At the HSEsol level, Cu2BeSiTe4 (space group I-4) shows a net magnetization of 0.0 μB/atom.

At the r2SCAN level, Mo2 Nb2 Ta1 (space group Cmcm, no. 63) shows a rigidity modulus of 60 GPa and a Young's modulus of 165 GPa.